Calculated properties

clean a-HfO2 slab, Hf atom (in Cl3Hf; bonded to 3 Cl, and to 2 O of the surface) of reacted HfCl4 (split into Cl3Hf (on Hf and O) and Cl (on Hf)), 0.84 nm⁻² coverage by PBEsol ΔSCF on r²SCAN+rVV10 geometries (remark: not checked against measurements; one small patch, and a learned potential made the glass; other products may be lower; less sure for a transition metal in a compound) → XPS chemical shift of Hf 4f7/2 vs. Hf bonded to 4 Cl in HfCl4(g) -1.93 eV